We ran PBEsol+D3(BJ) on the neutral point defect Ag(i) in Ag7Sn (Fm-3m, no. 225) (32-atom supercell) (remark: doubtful) and found that its near-Fermi-level density of states (DOS, window half-width ≈ 0.4 eV) is 0.306 states/eV per atom.

We ran GGA-PBEsol on ordered RhZn2Ge0.5Si0.5 (P-6m2, no. 187) and found that its incompressibility is 147 GPa.

When the (001) surface plane of Na3NbSe4 (I-43m, no. 217) (18.4-Å-thick slab) is calculated with TASK, the computed smallest direct gap is 2.150 eV.

When the point defect S(O) (site 1 of 3) in B2CuO6Sn (P-1, no. 2) (substitution level 1/18) is calculated with HSE, the computed E_gap (HOMO-LUMO) is 2.555 eV, the total magnetic moment per cell is 3 μB and the largest atomic spin magnetic moment is 0.792 μB.

We ran GGA-PBEsol on B4TaW2 (Immm, no. 71) (remark: doubtful: it relaxed to a cell whose proportions differ from the given one's by over 8%) and found that its near-Fermi-level density of states (DOS, window half-width ≈ 0.4 eV) is 0.313 states/eV per atom.

When the (010) surface plane of B3W4 (C2/m, no. 12) (7.7-Å-thick slab) is calculated with WC (remark: doubtful: it includes the strain energy of another functional's geometry), the γ_surf is 3.9 J m-2.

We ran PET-OMAD-S (machine-learned potential) on AgAu2CuGe8P8 (P2, no. 3) (remark: doubtful: the cell and its end members may not have kept one structure) and found that its formation energy referenced to the P2/c phases of AuAgGe4P4 and AuCuGe4P4 is -3.656 meV per atom.

We ran optB88-vdW on the (0001) surface of MgPd4Sn2 (R-3m) (14.5 Å film) and found that its near-Fermi-level density of states (DOS, window half-width ≈ 0.2 eV) is 0.487 states/eV per atom.

When a neutral Zn vacancy in CoZnSnO4 (Imma) (28-atom cell) is calculated with PBE0, the computed max. energy gap near E_F is 1.223 eV, the computed E_gap (HOMO-LUMO) is 0.000 eV, the total magnetic moment per cell is 12 μB and the largest atomic spin magnetic moment is 2.941 μB.

When the neutral point defect Vac(W) (next to 9 Nb and 5 W) in Nb4W3 (P1, no. 1) (35-atom supercell, W-rich conditions) is calculated with r²SCAN+SOC (remark: doubtful: it includes the strain energy of another functional's geometry), the defect formation energy is 3.4 eV.

We ran MACE-MPA-0 (machine-learned potential) on AlCl6Ti (R-3, no. 148) and found that its incompressibility is 29 GPa.

We ran HSE12s on BGe3V5 (P63/mcm, no. 193) and found that its near-Fermi-level density of states (DOS, window half-width ≈ 0.4 eV) is 0.472 states/eV per atom.